Calculated properties

| crystal | symmetry | theory | E_f [eV atom⁻¹] |
|---|---|---|---|
| Bi₄O₄Se₃ | Amm2, #38 | r²SCAN+rVV10 | -0.96 |